amorphous SiO2 with 4.1 OH per nm², benzaldehyde adsorbed, 1.45 nm² cell
functional: transition-state theory on HSE06-D3(BJ)//r²SCAN+rVV10
remark: not checked against measurements; one patch of a glass that a learned potential made; the slab has a lower form
Arrhenius E_des for intact molecular desorption at 250 °C: 1.31 eV
lg(k_des/s⁻¹), molecular desorption, T = 150 °C: 2.9
lg(k_des/s⁻¹), molecular desorption, T = 250 °C: 5.9
lg(k_des/s⁻¹), molecular desorption, T = 350 °C: 7.9
lg(k_des/s⁻¹), molecular desorption, T = 450 °C: 9.3